CHGNet 0.3.0 (machine-learned potential) gives Ruddlesden-Popper Sr2MnO4 (+1.6% (001) biaxial strain) an energy relative to the unstrained cell of 2.510 meV/atom and a mean in-plane stress, positive in tension of 1.919 GPa.
MACE-MPA-0 (machine-learned potential) gives spinel V2AlO4 (space group Fd-3m) (+2.25% shear, axes [110] and [001]) an energy relative to the unstrained cell of -0.197 meV/atom and a shear stress of 0.633 GPa.
MACE-MPA-0 (machine-learned potential) gives V2W2CN3 (space group Pmm2) (+2% biaxial strain in the (001) plane, other dimensions held) an energy relative to the unstrained cell of 21.02 meV/atom and a mean in-plane stress, positive in tension of 16.76 GPa.
PET-OMat-S (machine-learned potential) gives a freestanding sheet of tungsten(IV) sulfide (WS2) (in-plane uniaxial ε = +0.8%, ⊥ shortest lattice translation) an energy relative to the unstrained cell of 0.673 meV/atom and a uniaxial stress, positive in tension of 0.972 N/m.
PET-MAD-S 1.6 (machine-learned potential) gives cubic Y3SiN4Br (space group P-43m) (+1.5% shear, axes [110] and [001]) an energy relative to the unstrained cell of 0.621 meV/atom and a shear stress of 0.793 GPa.
r2SCAN predicts that cubic Mg3ZnS4 (space group Pm-3m) (-2.25% (001) biaxial strain) has an energy relative to the unstrained cell of 10.21 meV/atom and a mean in-plane stress, positive in tension of -4.480 GPa.
MACE-MPA-0 (machine-learned potential) predicts that Ta3Mo3N4 (space group P4mm) (+4.5% shear strain between [001] and [110]) has an energy relative to the unstrained cell of 4.630 meV/atom and a shear stress of 2.834 GPa.
PBE+D3(BJ) predicts that InTe (space group P63/mmc) (-3.6% biaxial strain in the (0001) plane) has an energy relative to the unstrained cell of 19.77 meV/atom and a mean in-plane stress, positive in tension of -2.557 GPa.
PET-OMat-S (machine-learned potential) predicts that rhombohedral NiPtF6 (space group R-3) (+1.5% (0001) biaxial strain) has an energy relative to the unstrained cell of 0.743 meV/atom and a mean in-plane stress, positive in tension of 0.595 GPa.
PET-OMat-S+D3(BJ) (machine-learned potential) predicts that monoclinic Cu2H2OS (space group Pm) (uniaxial [010] strain of -2.4%, laterally clamped) (remark: doubtful: it relaxed to a cell whose proportions differ from the given one's by over 8%) has an energy relative to the unstrained cell of 2.647 meV/atom and a uniaxial stress, positive in tension of -4.061 GPa.
PET-OMat-S (machine-learned potential) gives Fe5ZnO8 (space group F-43m) (-1.2% uniaxial strain along [110]) an energy relative to the unstrained cell of 0.929 meV/atom and a uniaxial stress, positive in tension of -2.083 GPa.
PBEsol gives orthorhombic SnGe (space group F222) (-2.4% (100) biaxial strain) (remark: doubtful) an energy relative to the unstrained cell of 10.65 meV/atom.
SevenNet-l3i5 (machine-learned potential) gives defect chalcopyrite cadmium indium telluride (space group I-4) (+0.8% axial strain in the [001] direction) an energy relative to the unstrained cell of 0.135 meV/atom and a uniaxial stress, positive in tension of 0.141 GPa.
MACE-MPA-0 (machine-learned potential) gives RbK2Mn2F7 (space group I4/mmm) (+0.5% biaxial strain in the (001) plane) (remark: not the ground state) an energy relative to the unstrained cell of 0.226 meV/atom and a mean in-plane stress, positive in tension of 0.420 GPa.
PBE+D3 predicts that tetragonal PbGeC2 (space group P-4m2) (-2% axial strain in the [110] direction) has an energy relative to the unstrained cell of 3.219 meV/atom and a uniaxial stress, positive in tension of -3.372 GPa.
PET-OMAD-S (machine-learned potential) predicts that tetragonal Sn2Ge5Si (space group I-42m) (+1% (001) biaxial strain) has an energy relative to the unstrained cell of 1.326 meV/atom and a mean in-plane stress, positive in tension of 0.839 GPa.
MACE-MPA-0 (machine-learned potential) gives monoclinic Cu2CdSnO4 (space group C2/m) (+1.5% biaxial strain parallel to (001), zero out-of-plane strain) an energy relative to the unstrained cell of 5.354 meV/atom and a mean in-plane stress, positive in tension of 3.765 GPa.
SevenNet-l3i5 (machine-learned potential) predicts that orthorhombic HfTa2C3 (space group Immm) (+0.75% (001) biaxial strain) has an energy relative to the unstrained cell of 2.199 meV/atom and a mean in-plane stress, positive in tension of 3.996 GPa.
PBEsol predicts that MgZn2SeTe2 (space group Imm2) (-2.4% biaxial strain in the (001) plane) has an energy relative to the unstrained cell of 6.215 meV/atom and a mean in-plane stress, positive in tension of -1.518 GPa.
r2SCAN gives 2H delafossite copper aluminum dioxide (-1.2% (0001) biaxial strain) an energy relative to the unstrained cell of 3.415 meV/atom and a mean in-plane stress, positive in tension of -4.727 GPa.
Stillinger-Weber (force field) predicts that trigonal CdZnSeTe (space group P3m1) (+1% biaxial strain parallel to (0001), zero out-of-plane strain) has an energy relative to the unstrained cell of 2.125 meV/atom and a mean in-plane stress, positive in tension of 1.199 GPa.
PBE predicts that trigonal Ga2AlSbAs2 (space group P3m1) (uniaxial [11-20] strain of -3%, laterally clamped) has an energy relative to the unstrained cell of 7.564 meV/atom and a uniaxial stress, positive in tension of -3.294 GPa.
PBEsol predicts that rock-salt VO (space group Fm-3m) (+3% biaxial strain in the (110) plane, other dimensions held) (remark: doubtful) has an energy relative to the unstrained cell of 18.87 meV/atom.
MACE-MPA-0 (machine-learned potential) predicts that SnSiGeO6 (space group P1) (+1.6% biaxial strain in the (010) plane) has an energy relative to the unstrained cell of 1.466 meV/atom and a mean in-plane stress, positive in tension of 0.949 GPa.
PET-MAD-S 1.6 (machine-learned potential) predicts that cubic SrTiO3 (space group Pm-3m) (+2% uniaxial strain along [110], other dimensions held) has an energy relative to the unstrained cell of 4.662 meV/atom and a uniaxial stress, positive in tension of 6.157 GPa.
LDA predicts that a sheet of As2Se3 (-1.2% uniaxial strain along a shortest lattice vector) has an energy relative to the unstrained cell of 1.190 meV/atom and a uniaxial stress, positive in tension of -0.816 N/m.
WC predicts that Sc2BiAlO6 (space group R3) (+1% uniaxial strain along [0001]) has an energy relative to the unstrained cell of 0.614 meV/atom and a uniaxial stress, positive in tension of 1.615 GPa.
PET-OMat-S (machine-learned potential) predicts that L10 AuCu (space group P4/mmm) (-1% biaxial strain in the (001) plane) has an energy relative to the unstrained cell of 0.445 meV/atom and a mean in-plane stress, positive in tension of -0.513 GPa.
PET-MAD-S 1.6 (machine-learned potential) predicts that monoclinic TiTa2W3 (space group P2/m) (+1.2% (100) biaxial strain) has an energy relative to the unstrained cell of 4.393 meV/atom and a mean in-plane stress, positive in tension of 3.491 GPa.
PBE predicts that SnGeSb4Se8 (space group Cm) (+1.5% uniaxial strain along [100], other dimensions held) has an energy relative to the unstrained cell of 0.697 meV/atom and a uniaxial stress, positive in tension of 0.526 GPa.
MACE-MPA-0 (machine-learned potential) predicts that rhombohedral In2Ga2P3As (space group R3m) (-3% axial strain in the [0001] direction) has an energy relative to the unstrained cell of 7.395 meV/atom and a uniaxial stress, positive in tension of -3.185 GPa.
MACE-MPA-0 (machine-learned potential) gives monoclinic ScInNb2O8 (space group P2) (+4.5% shear, axes [001] and [010]) an energy relative to the unstrained cell of 4.656 meV/atom and a shear stress of 2.650 GPa.